First-principles data

| Crystal | Space group | Case | Theory | Remark | Result |
|---|---|---|---|---|---|
| ruthenium | P63/mmc, No. 194 | substitutional Sc solute on the Ru site at the (0001) deformation fault (I2) | RPBE on r2SCAN geometries | not checked against measurements | segregation energy (on the site nearest the fault plane, negative if bound) -0.555 eV |
| Rh | Fm-3m | Ru on Rh's site at the coherent twin boundary on (111) | PBEsol on r2SCAN geometries | not checked against measurements | segregation energy (on the site nearest the fault plane, negative if bound) -0.029 eV |
| SiC | F-43m | As on C's site at the intrinsic stacking fault on (111), charge +1 | PBEsol on rescaled r2SCAN geometries (VASP) | not checked against measurements; uncertain by about 0.01 eV from the potential step across the fault | segregation energy (on the site nearest the fault plane, negative if bound, from the side of the polar fault on which the guest's energy is lower) 0.129 eV; segregation energy (on the lowest site near the fault, negative if bound, from the side of the polar fault on which the guest's energy is lower) -0.042 eV |